When ZrPdGa2 (P4/mmm, #123) is calculated with r²SCAN, the CIELAB lightness L* is 74, the a* coordinate in CIELAB color space is 4, the CIELAB b* is 2 and the CIELAB chroma C* is 5.
When BaU4O10 (I4/mmm, #139) is calculated with r2SCAN+U, the CIELAB lightness L* is 47, the a* coordinate in CIELAB color space is 0.00, the CIELAB b* is -5 and the CIELAB chroma C* is 5.